First-principles data

CaTiS3 (Pnma) | r2SCAN meta-GGA | abs(CQ) for Ti: 6.53 MHz | highest Ti NQR frequency: 1.38 MHz